Calculated properties

According to r2SCAN, Pr2ThPt2 [R-3] has a cell volume per atom of 26.9 A^3/atom.
At the r2SCAN level, Mg3IrPd2 [Cmmm] shows a cell volume per atom of 15.3 A^3/atom.
According to r2SCAN+rVV10, KPaO3 [Pm-3m] has a cell volume per atom of 16.4 A^3/atom.
According to r2SCAN, HgTh2N2 [I4/mmm] has a cell volume per atom of 21.7 A^3/atom.